Within r²SCAN, ordered In$_{0.75}$Al$_{0.25}$Bi in P-43m is found to have a formation energy of -0.06 eV per atom.
Sn$_{3}$Ca$_{4}$As$_{5}$ in Cm was studied in PBEsol, where its formation energy equals -0.65 eV per atom.
LiLa2AuO2Te2 in P-4m2 was studied in r2SCAN+D4, where its formation energy equals -2.30 eV per atom.
Within WC, GaY$_{2}$Sb$_{4}$ in P-4m2 is found to have a formation energy of -0.67 eV per atom.
Within r²SCAN, ordered BaRhSi$_{1.5}$Ge$_{1.5}$ in C2 is found to have a formation energy of -0.57 eV per atom.
Sc2SnSb in R-3m was studied in HSE06, where its formation energy equals -0.80 eV per atom.
Ga$_{2}$Cu$_{2}$TiMg in P-3m1 was studied in RPA@r2SCAN, where its formation energy equals -0.30 eV per atom.
Within HSE06, CuAu$_{4}$ in I4/mmm is found to have a formation energy of -0.03 eV per atom.
Within HSE06, AlTiTa$_{2}$N$_{2}$ in P4/nmm is found to have a formation energy of -0.70 eV per atom.
Zr2GeS5Te in Cm was studied in rVV10, where its formation energy equals -1.08 eV per atom.
Within r²SCAN, Ru$_{2}$BaBP in I4mm is found to have a formation energy of -0.74 eV per atom.
CuLi$_{4}$NCl$_{2}$ in Immm was studied in r²SCAN, where its formation energy equals -1.19 eV per atom.
TaNO in C2/m was studied in PBEsol, where its formation energy equals -2.00 eV per atom.
TiCu2Si in F-43m was studied in WC, where its formation energy equals -0.22 eV per atom.
Sn$_{2}$BeMgAs$_{4}$ in I-4 was studied in rSCAN, where its formation energy equals -0.32 eV per atom.
TeAsI in P6$_{3}$mc was studied in LDA, where its formation energy equals -0.30 eV per atom.
Within PBEsol, BiCdSrNa in F-43m is found to have a formation energy of -0.48 eV per atom.
SiGeSb in P-3m1 was studied in PET-OMAD-S (machine-learned potential) (remark: doubtful: it relaxed to a cell whose proportions differ from the given one's by over 8%), where its formation energy equals 0.28 eV per atom.
Within PBEsol, ZnPdCuMg in F-43m is found to have a formation energy of -0.35 eV per atom.
Within OFR2, Cu$_{2}$YAs$_{2}$ in P-3m1 is found to have a formation energy of -0.68 eV per atom.
ordered CGe$_{0.4}$Si$_{0.6}$ in Imm2 was studied in PET-MAD-S 1.6 (machine-learned potential), where its formation energy equals 0.68 eV per atom.
Within HSE06, GaAg$_{2}$SrS$_{4}$ in I-42m (remark: doubtful: it includes the strain energy of another functional's geometry) is found to have a formation energy of -0.87 eV per atom.
Sn$_{3}$FeCo$_{2}$ in Cmmm was studied in SevenNet-0 (machine-learned potential) (remark: not the ground state), where its formation energy equals -0.10 eV per atom.
Within r2SCAN+D3(BJ)-ATM, ordered Cd$_{0.8}$Hg$_{0.2}$S$_{0.8}$Te$_{0.2}$ in I-4m2 is found to have a formation energy of -0.65 eV per atom.
Bi$_{2}$Cu$_{2}$Ba in P4/nmm was studied in PET-OMat-S (machine-learned potential), where its formation energy equals -0.31 eV per atom.
Within SevenNet-l3i5 (machine-learned potential), NiCoRh$_{2}$ in C2/m is found to have a formation energy of 0.11 eV per atom.
Within r²SCAN, In$_{2}$Mg$_{2}$CaN$_{4}$ in Cm is found to have a formation energy of -0.54 eV per atom.
HfCs$_{2}$BrI$_{5}$ in I4mm was studied in AM05 (remark: doubtful: it includes the strain energy of another functional's geometry), where its formation energy equals -1.40 eV per atom.
Within HSE06, L12 Rh$_{3}$V (remark: doubtful: it includes the strain energy of another functional's geometry) is found to have a formation energy of -0.50 eV per atom.
CuGe$_{2}$P$_{3}$ in Imm2 was studied in vdW-DF2, where its formation energy equals -0.09 eV per atom.
Within WC, TaTl$_{3}$S$_{4}$ in I-43m is found to have a formation energy of -0.63 eV per atom.
Within r²SCAN, Ga$_{2}$ScYO$_{4}$Se$_{2}$ in I4mm is found to have a formation energy of -2.44 eV per atom.